{"compound": "the reaction SiClI2* → SiI2* + Cl* on Ru/Si-terminated CsCl-type RuSi(110)", "method": "optB88-vdW//rev-vdW-DF2", "remark": "not checked against measurements", "reaction energy with each species adsorbed separately [eV]": 0.86}
{"compound": "bare InP(110)", "system": "C atom (bonded to 3 H and C; one of 2 alike) of intact adsorbed acetylacetone (enol), coverage 0.68 per nm²", "method": "HSE06 ΔSCF on r²SCAN+rVV10 geometries", "remark": "not checked against measurements", "shift in carbon 1s binding energy from that of carbon bonded to 3 H and one C and lying 1.50 Å from its heavy neighbour in gaseous acetylacetone (Hacac) [eV]": -0.45}
{"compound": "Co(0001) with adsorbed CH₃CH₂CO", "method": "rev-vdW-DF2", "q_ads (Bader) [e]": -0.58, "ΔΦ_ads at an area of 0.85 nm² per adsorbate [eV]": -0.56, "highest unscaled harmonic adsorbate frequency ω_max [cm^-1]": 3026}
{"compound": "clean RuAl(110)", "system": "surface Ru atom (bonded to H, 6 Al and 4 Ru, and to C of the adsorbate; 0.1 Å above the adsorbate-free surface's top heavy atom) beside intact adsorbed HCHO, at a coverage of 1.00/nm²", "method": "RPBE ΔSCF on r²SCAN+rVV10 geometries", "remark": "its lab check passed, but had no case like this; its calibration, in a metal, may not carry over", "Ru 3d5/2 core-electron binding energy (CEBE) from E_F on a scale anchored to one measured line [eV]": 278.91}
{"compound": "a-InGaZnO₄ (cooling rate 3 K/ps)", "system": "In atom (with a share of the trapped electrons; neighbours O at 2.09, 2.18, 2.24 and 2.26 Å; nearest metal Zn at 2.82 Å; 4.88 Å from the defect) at interstitial H (charge -1; as a hydroxyl; nearest metals Ga at 2.4 Å, Ga at 2.5 Å, Zn at 2.5 Å, Ga at 2.8 Å and In at 2.8 Å)", "method": "r2SCAN", "remark": "not checked against measurements; a learned potential made the glass; the structure isn't a minimum in HSE06; metals trap two of the electrons, and in HSE06 such forms are almost never as stable as charge +1; includes a lasting rearrangement of the glass; without the cell's charged background, about 0.2 eV higher per unit of positive charge; with the core hole its sign may differ", "In 1s binding energy shift in the initial-state approximation, relative to the In mean in the pristine film [eV]": 0.48, "defect-induced initial-state shift in the In 1s binding energy of the same atom [eV]": 0.49}
{"compound": "slab of AlN(0001) with NH₃ on one quarter of the topmost Al atoms and NH₂ on all the others", "system": "etch step *Al + *NH2 + HCl(g) → *Al-Cl + NH3(g) (HCl turning NH2 into NH3), 1.00 nm² surface cell", "method": "HSE06-D3(BJ)//r²SCAN+rVV10", "remark": "not checked against measurements; the polar slab has an unscreened field", "net energy change from separated reactants to separated products at the best site located [eV]": -1.14, "ΔE (separated reactants → adsorbed products) [eV]": -1.07}
{"compound": "Si-for-Ga substitution in a freestanding monolayer of GaS", "method": "HSE06", "remark": "such values missed their lab check", "trap level E_t − E_v (+1/0) [eV]": 2.47, "donor ionization energy (+1/0) [eV]": 0.77, "(+1/0) charge transition level relative to the vacuum level [eV]": -4.31, "acceptor ionization energy (0/-1) [eV]": 2.61, "trap depth E_c − E_t (0/-1) [eV]": 0.62, "(0/-1) charge transition level relative to the vacuum level [eV]": -4.16}
{"compound": "second transition state in the aqueous cleavage of the Si-Si bond of SiH(OH)2-SiH3 (a cluster model of silicon) by F⁻", "system": "3 further explicit waters, etchant at 1 mol/L, associative path; at this point: Si-Si breaks and H transfer", "method": "B3LYP-D4/C-PCM", "Si–Si distance to the leaving group [Å]": 3.343, "unsigned wavenumber of the imaginary mode [cm^-1]": 89}
{"compound": "SiO2 on Si3N4 (model 2)", "system": "mean line of the regular Si atoms inside the amorphous SiO2 in a stack", "method": "PBEsol on HSE06 geometries", "remark": "one small model of the interface; the frozen core made Si's shifts 12% too large in test molecules", "σ(ΔE_B) over atoms for Si 2p (initial state) [eV]": 0.23}
{"compound": "Cu2O(100) with 5.6 bridging OH per nm² (a model of copper's native oxide)", "system": "reaction C4H9S* → C4H8 + SH* at a full inhibitor layer of butanethiol (bound by BuSH + OH* → C4H9S* + H2O; 5.6 per nm²), 1.43 nm² cell", "method": "optB88-vdW//r²SCAN+rVV10", "remark": "r2SCAN+rVV10 missed its lab check on layers' densities and losses", "activation barrier [eV]": 2.52, "ΔE_rxn to the adsorbed products [eV]": 0.89, "reaction energy to the separated products [eV]": 1.53, "energy cost of desorbing the volatile by-product [eV]": 0.64}
{"compound": "elemental silver", "space_group": "Fm3̄m", "system": "freestanding [110]-oriented nanowire, 2.04 nm in diameter,, 55 atoms per unit cell", "method": "r2SCAN", "average bond length change upon relaxation from the ideal cut [%]": -0.5, "maximum transverse internuclear separation d_max in the wire [Å]": 20.0}
{"compound": "(110) face of bare molybdenum", "system": "ordered monolayer of the amine C8H19N (R-NH2 → RNH2*, R = octyl), 3.58 × 10¹⁴ molecules/cm², 1 per cell", "method": "BEEF-vdW on rev-vdW-DF2 geometries", "remark": "not checked against measurements", "reaction energy per molecule relative to the uncoated surface and gas-phase molecules (negative = favorable) [eV]": -1.26, "φ (uncoated substrate) [eV]": 4.79}
{"compound": "bare monoclinic ZrO2(-111)", "system": "ordered monolayer of the carboxylic acid C9H18O2 (R-COOH → RCOO* + H*, R = octyl, H* on a surface anion)", "method": "rev-vdW-DF2", "remark": "this kind of calculation missed its lab check", "packing density with the lower energy per molecule (2.25 vs. 4.51) [molecules/nm²]": 2.25}
{"compound": "Si(001)-(2×1) with no spectator adsorbates around the reaction site", "system": "reaction F* + H* → HF(g) (recombinative desorption) at neighbouring atoms of two dimers in one row (Ge-F and Ge-H), 2.36 nm² surface cell", "method": "r²SCAN+rVV10", "ZPE contribution to the activation energy [eV]": -0.09}
{"compound": "amorphous Si₃N₄ bearing 4.3 NH₂ groups and 4.3 NH groups per square nanometer", "system": "surface N atom (bonded to H and Si, and to Hf of the adsorbate; 0.7 Å below the adsorbate-free surface's top heavy atom) beside reacted HfI4 (split into HfI3 (on N) and I (on Si)), at a coverage of 0.86/nm²", "method": "r²SCAN+rVV10", "remark": "one small patch, and a learned potential made the glass; the surface is metastable, as it has a lower form; other products may be lower", "N-H bond distance [Å]": 1.02, "N-Si bond distance [Å]": 1.71, "substrate–adsorbate bond distance d(N–Hf) [Å]": 2.06}
{"compound": "unsupported (1̄11) nanosheet comprising 5 cationic layers of m-Hf₀.₅Zr₀.₅O₂ (P21/c)", "system": "Hf/Zr/Hf/Zr plane sequence, 4 substitutional NH on O sites per side per 44 Å² cell", "method": "one-shot HSE06 on r²SCAN+rVV10 orbitals and geometries", "remark": "not checked against measurements; sensitive to the arrangement of H", "ionisation energy minus that of the adsorbate-free film (taken from the bulk valence band edge, mean of both sides) [eV]": -2.01}
{"compound": "gas-phase dissociation Al(OEt)3⁻ → Al(OEt)2⁻ + OEt", "method": "ωB97M-V//ωB97X-D3(BJ)", "remark": "not checked against measurements; a structure keeps a stray imaginary mode", "D(0 K) [eV]": 3.32}
{"compound": "clean Si(001)-2×1 with +1.5% in-plane biaxial strain", "system": "reaction Sb (second layer) + Si (top layer) → Sb (top layer) + Si (second layer) (direct exchange between the top two layers; the two bonded atoms swap places directly, with no adatom or vacancy to help), 2.44 nm² surface cell", "method": "r²SCAN+rVV10", "remark": "not checked against measurements; a bare dimer is flat rather than buckled in some state; its electronic state is in doubt; on this stretched face a flat dimer may be lower", "activation energy [eV]": 1.02}
{"compound": "wurtzite ZnO with Mg on 25% of the cation sites, with the dopants confined to every second basal plane", "system": "stress-free, Zn36Mg12O48 cell", "method": "r2SCAN", "remark": "the same calculation in r2SCAN+rVV10 missed its lab check", "in-plane optical dielectric constant (perpendicular to c)": 3.80, "high-frequency dielectric constant parallel to the c axis": 3.83}
{"compound": "gas-phase ligand exchange Ni(acac)2 + BH3 → NiH(acac) + BH2OC(CH3)(CHC(CH3)(O))", "system": "acac: acetylacetonate", "method": "transition-state theory with Eckart tunneling on ωB97M-V//ωB97X-D3(BJ)", "remark": "not checked against measurements; a ground state's spin is unsure", "decadic logarithm of the fraction of reactive collisions in the infinite-pressure limit at 100 °C": -8.9, "decadic logarithm of the fraction of reactive collisions in the infinite-pressure limit at 200 °C": -8.0, "decadic logarithm of the fraction of reactive collisions in the infinite-pressure limit at 300 °C": -7.4, "decadic logarithm of the fraction of reactive collisions in the infinite-pressure limit at 400 °C": -7.0}
{"compound": "SiH* adlayer on Si-terminated ZrSi₂(021) (cell axes c < a < b)", "system": "surface cell area 0.92 nm²", "method": "rev-vdW-DF2", "remark": "not checked against measurements", "average formation energy per adsorbate at a coverage of 1.1 nm⁻², relative to gas-phase SiH₄ and H₂ [eV]": -0.77, "average formation energy per adsorbate at a coverage of 6.6 nm⁻², relative to gas-phase SiH₄ and H₂ [eV]": -0.60, "average formation energy per adsorbate at a coverage of 8.7 nm⁻², relative to gas-phase SiH₄ and H₂ [eV]": -0.47, "average formation energy per adsorbate at a coverage of 10.9 nm⁻², relative to gas-phase SiH₄ and H₂ [eV]": -0.34}
{"compound": "transition state of the gas-phase reaction Hf(CH3O)3Cp + B(OH)(OSiH3)2 → Hf(OB(OSiH3)2)(CH3O)3 + CpH", "system": "singlet path; second reactant: a molecular model of boron's hydroxyl; surface modeled: silica", "method": "ωB97X-D3(BJ)", "remark": "another of the model's groups binds in the highest saddle, which may lie too low", "r(H–C) for the bond being formed [Å]": 1.43, "H–C Mayer bond order (forming bond)": 0.45}
{"compound": "gaseous Ru(acac)", "system": "name: (acetylacetonato)ruthenium", "method": "ωB97M-V//ωB97X-D3(BJ)", "remark": "a ground state's spin is unsure", "Ru 4d character of the vertically ionized orbital [%]": 92, "O 2p character of the vertically ionized orbital [%]": 5, "RMS radius of the orbital vacated by vertical ionization [Å]": 1.2}
{"compound": "an isolated pair of neutral H and Os atoms", "system": "lowest electronic state found, relative to the separate atoms", "method": "scalar-relativistic CCSD(T)", "remark": "not checked against measurements; lacks spin-orbit coupling, which matters here", "potential energy of interaction with the atoms 0.45 Å apart [eV]": 179.1, "potential energy of interaction with the atoms 0.5 Å apart [eV]": 131.0, "potential energy of interaction with the atoms 0.6 Å apart [eV]": 72.16, "potential energy of interaction with the atoms 0.7 Å apart [eV]": 40.72, "potential energy of interaction with the atoms 0.8 Å apart [eV]": 22.97, "potential energy of interaction with the atoms 0.9 Å apart [eV]": 12.47}
{"compound": "a-HfO₂ (6.7 OH/nm²)", "system": "reaction BuPO3H2 → O2P(OH)Bu* + H* (by O-H scission; BuPO3H2 = butylphosphonic acid), 1.19 nm² supercell, gas pressure 10 Pa", "method": "transition-state theory on rev-vdW-DF2//r²SCAN+rVV10", "remark": "this method missed its lab check on sticking probabilities; a lower path may exist; one patch of a glass that a learned potential made; with estimated vibrations", "log10 of the first-order rate constant for reaction of the adsorbed species, in s⁻¹, at 250 °C": 12.9}
{"compound": "diffusion of the Al vacancy along the Σ3 (111)[1-10] symmetric tilt grain boundary in CsCl-type NiAl", "method": "PBEsol", "remark": "not checked against measurements", "migration barrier E_m, [11̄0] direction [eV]": 1.76, "migration barrier E_m, [112̄] direction [eV]": 1.76, "migration barrier along the easiest direction, referenced to bulk [eV]": -0.15, "migration barrier in the easiest direction minus the bulk's, plus the segregation energy [eV]": -0.33}
{"compound": "α-cristobalite SiO2(101) with 4.9 single silanols per nm²", "system": "etch step (*O)3Hf(OH) + HF(g) + H2O(g) → (*O)3HfF + H2O(g) + H2O(g) (HF replacing OH, with H2O as the proton's relay; Hf in place of the reacting Si atom), 1.63 nm² cell", "method": "transition-state theory on rev-vdW-DF2//r²SCAN+rVV10", "remark": "r2SCAN+rVV10 missed its lab check on barriers; a barrierless path may exist; the products lie above the transition state; the saddle may be that of another motion", "log10 of the rate constant of crossing the barrier in s⁻¹ (from an intermediate, 25 °C)": 2.8, "log10 of the rate constant of crossing the barrier in s⁻¹ (from an intermediate, 250 °C)": 7.5, "log10 of the rate constant of crossing the barrier in s⁻¹ (from an intermediate, 600 °C)": 10.1}
{"compound": "the reaction Ru(EtCp)2* → Ru(EtCp)* + (EtCp)* on Ru(0001) precovered with 1.3 (EtCp) per nm²", "system": "1.59 nm² cell", "method": "r²SCAN+rVV10//rev-vdW-DF2", "remark": "the same calculation in rev-vdW-DF2 missed its lab check on clean surfaces' barriers; DFT didn't follow the whole path", "energy barrier for the surface reaction from the adsorbed initial state [eV]": 1.54, "apparent activation energy relative to the gas-phase reactant [eV]": 0.11}
{"compound": "e + GeH₂F₂ → F + GeH₂F+ + 2e (dissociative ionization, gas phase)", "method": "CCSD(T)//ωB97X-D3(BJ)", "remark": "not checked against measurements", "0 K thermochemical limit for the reaction [eV]": 13.83}
{"compound": "amorphous oxide of In and Ga in the atomic ratio 2:1", "system": "In atom (neighbours O at 2.06, 2.08, 2.15, 2.21, 2.25 and 2.57 Å; nearest metal In at 3.11 Å; 5.37 Å from the defect) at an O vacancy (charge +1; the missing O was bonded to 3 In and 1 Ga; nearest metals In at 1.9 Å, In at 2.1 Å, Ga at 2.2 Å, In at 2.7 Å and Ga at 3.3 Å)", "method": "r2SCAN", "remark": "not checked against measurements; a learned potential made the glass; this method's Ga and In couplings were 30 to 70% too small in two measured radicals; the isotropic part lacks core polarization; this form is never the stable one in HSE06", "¹¹⁵In isotropic hyperfine coupling constant [MHz]": 54.3, "principal value of A(¹¹⁵In) with the smallest magnitude [MHz]": 52.2, "¹¹⁵In A-tensor principal value (middle by absolute value) [MHz]": 52.5, "principal ¹¹⁵In hyperfine coupling constant of greatest magnitude [MHz]": 58.1}
{"compound": "amorphous indium gallium zinc oxide with an atomic ratio of In:Ga:Zn = 10:1:1", "system": "O atom (bonded to 4 In; 2.82 Å from the defect) at interstitial H (charge +1; as a hydroxyl; nearest metals In at 2.5 Å, In at 2.6 Å, In at 2.8 Å, In at 2.9 Å and In at 2.9 Å)", "method": "r2SCAN", "remark": "not checked against measurements; a learned potential made the glass; the structure isn't a minimum in HSE06; includes a lasting rearrangement of the glass; without the cell's charged background, about 0.2 eV higher per unit of positive charge; with the core hole its sign may differ", "O 1s binding energy shift in the initial-state approximation, relative to the O mean in the pristine film [eV]": -0.21, "defect-induced initial-state shift in the O 1s binding energy of the same atom [eV]": -0.23}
{"compound": "reaction CN* → C* + N* on Si-terminated C49-TiSi2(021) (axes a < c < b)", "method": "RPBE//rev-vdW-DF2", "energy barrier for the surface reaction from the adsorbed initial state [eV]": 0.71}